- Ge3Sc8SeTe4 (space group R-3m): DFT-r2SCAN volume-normalized absorption cross section of a small nanosphere in water (400–700 nm) 15 μm²/μm³, volume-normalized absorption cross section of a small nanosphere in water (700–1350 nm) 5.1 μm²/μm³
- Cu5Mg2Ni (space group P4/mmm): DFT-r2SCAN volume-normalized absorption cross section of a small nanosphere in water (400–700 nm) 26 μm²/μm³, volume-normalized absorption cross section of a small nanosphere in water (700–1350 nm) 3.1 μm²/μm³
- Ba3Si4Zn2 (space group C2/m): DFT-r2SCAN volume-normalized absorption cross section of a small nanosphere in water (400–700 nm) 12 μm²/μm³, volume-normalized absorption cross section of a small nanosphere in water (700–1350 nm) 5.8 μm²/μm³
- B2Ba2Pt7Sr (space group R-3m): DFT-r2SCAN volume-normalized absorption cross section of a small nanosphere in water (400–700 nm) 19 μm²/μm³, volume-normalized absorption cross section of a small nanosphere in water (700–1350 nm) 5.0 μm²/μm³
- V3Rh (space group Cmcm): DFT-r2SCAN volume-normalized absorption cross section of a small nanosphere in water (400–700 nm) 9.9 μm²/μm³, volume-normalized absorption cross section of a small nanosphere in water (700–1350 nm) 2.5 μm²/μm³
- CoGe2LaNi (space group I-4m2): DFT-r2SCAN volume-normalized absorption cross section of a small nanosphere in water (400–700 nm) 17 μm²/μm³, volume-normalized absorption cross section of a small nanosphere in water (700–1350 nm) 8.4 μm²/μm³
- CoNiRuW (space group Pmmm): DFT-r2SCAN volume-normalized absorption cross section of a small nanosphere in water (400–700 nm) 7.7 μm²/μm³, volume-normalized absorption cross section of a small nanosphere in water (700–1350 nm) 2.4 μm²/μm³
- Sc2Si2W (space group P4/mbm): DFT-r2SCAN volume-normalized absorption cross section of a small nanosphere in water (400–700 nm) 13 μm²/μm³, volume-normalized absorption cross section of a small nanosphere in water (700–1350 nm) 6.3 μm²/μm³
- AlInZn (space group P21/m): DFT-r2SCAN volume-normalized absorption cross section of a small nanosphere in water (400–700 nm) 5.6 μm²/μm³, volume-normalized absorption cross section of a small nanosphere in water (700–1350 nm) 2.0 μm²/μm³
- NiSe (nickel monoselenide) (space group R-3m): r²SCAN+rVV10 volume-normalized absorption cross section of a small nanosphere in water (400–700 nm) 34 μm²/μm³, volume-normalized absorption cross section of a small nanosphere in water (700–1350 nm) 7.8 μm²/μm³
- Zr3Rh4Ge4 (space group Immm): DFT-r2SCAN volume-normalized absorption cross section of a small nanosphere in water (400–700 nm) 13 μm²/μm³, volume-normalized absorption cross section of a small nanosphere in water (700–1350 nm) 4.4 μm²/μm³
- Sc5TiNi6 (space group Immm): DFT-r2SCAN volume-normalized absorption cross section of a small nanosphere in water (400–700 nm) 18 μm²/μm³, volume-normalized absorption cross section of a small nanosphere in water (700–1350 nm) 9.0 μm²/μm³
- AuCu2Sc (space group I4/mmm): DFT-r2SCAN volume-normalized absorption cross section of a small nanosphere in water (400–700 nm) 17 μm²/μm³, volume-normalized absorption cross section of a small nanosphere in water (700–1350 nm) 6.5 μm²/μm³
- DyFe2Ge2 (space group I4/mmm): DFT-r2SCAN volume-normalized absorption cross section of a small nanosphere in water (400–700 nm) 18 μm²/μm³, volume-normalized absorption cross section of a small nanosphere in water (700–1350 nm) 5.7 μm²/μm³
- SrCo4Ge6 (space group I-42m): DFT-r2SCAN volume-normalized absorption cross section of a small nanosphere in water (400–700 nm) 9.4 μm²/μm³, volume-normalized absorption cross section of a small nanosphere in water (700–1350 nm) 2.3 μm²/μm³
- Hf2Pd3Hg (space group P4mm): DFT-r2SCAN volume-normalized absorption cross section of a small nanosphere in water (400–700 nm) 10 μm²/μm³, volume-normalized absorption cross section of a small nanosphere in water (700–1350 nm) 6.5 μm²/μm³
- Ca4MgIr (space group C2/c): DFT-r2SCAN volume-normalized absorption cross section of a small nanosphere in water (400–700 nm) 41 μm²/μm³, volume-normalized absorption cross section of a small nanosphere in water (700–1350 nm) 6.3 μm²/μm³
- AlAu8Ge2 (space group Immm): DFT-r2SCAN volume-normalized absorption cross section of a small nanosphere in water (400–700 nm) 15 μm²/μm³, volume-normalized absorption cross section of a small nanosphere in water (700–1350 nm) 3.0 μm²/μm³
- Ca2In3Rh2 (space group C2/m): DFT-r2SCAN volume-normalized absorption cross section of a small nanosphere in water (400–700 nm) 20 μm²/μm³, volume-normalized absorption cross section of a small nanosphere in water (700–1350 nm) 6.4 μm²/μm³
- AuInZn11 (space group C2/m): DFT-r2SCAN volume-normalized absorption cross section of a small nanosphere in water (400–700 nm) 5.5 μm²/μm³, volume-normalized absorption cross section of a small nanosphere in water (700–1350 nm) 1.5 μm²/μm³
- N4NaRb (space group I41/amd): DFT-r2SCAN volume-normalized absorption cross section of a small nanosphere in water (400–700 nm) 1.7 μm²/μm³, volume-normalized absorption cross section of a small nanosphere in water (700–1350 nm) 55 μm²/μm³
- La2Zn3AlGe4 (space group P-4m2): DFT-r2SCAN volume-normalized absorption cross section of a small nanosphere in water (400–700 nm) 11 μm²/μm³, volume-normalized absorption cross section of a small nanosphere in water (700–1350 nm) 4.2 μm²/μm³
- MnTa5 (space group P4/mmm): DFT-r2SCAN volume-normalized absorption cross section of a small nanosphere in water (400–700 nm) 13 μm²/μm³, volume-normalized absorption cross section of a small nanosphere in water (700–1350 nm) 5.1 μm²/μm³
- NbSiZr (space group I4/mmm): DFT-r2SCAN volume-normalized absorption cross section of a small nanosphere in water (400–700 nm) 13 μm²/μm³, volume-normalized absorption cross section of a small nanosphere in water (700–1350 nm) 4.7 μm²/μm³